First-principles data

compound & space group & functional & density of electronic states g(E) within roughly 0.2 eV on either side of the Fermi level [states/eV per atom] \\
\hline
PdCuSn$_{6}$ & R-3, No. 148 & HSE12 & 0.331 \\